Task: estimate the BEEF-vdW result for the Ta_{Mo} defect (8-fold site) in Nb3WMo4 (space group P4/mmm) (25% Ta).
Answer: density of electronic states g(E) within roughly 0.4 eV on either side of the Fermi level 0.732 states/eV per atom

Q: What does SOGGA give for Hg substituting for Al in CsAlF4 (space group P-62m) (1 in 6)?
A: The net spin magnetic moment per cell is 0.999 μB and the highest spin moment of any atom is 0.308 μB.